First-principles data

HSE06 gives a rhenium dopant on an aluminum site (ReAl) in wurtzite AlN (space group P63mc) (charge -1, spin 5/2, about C3v symmetry, nucleus: Al with 4 N at 1.89 Å, 5.14 Å from the atom with the most spin) (remark: the isotropic part lacks core polarization) a principal ²⁷Al hyperfine value (smallest in size) of 2.25 MHz, a principal ²⁷Al hyperfine value (middle in size) of 2.25 MHz and a principal ²⁷Al hyperfine value (largest in size) of 3.09 MHz.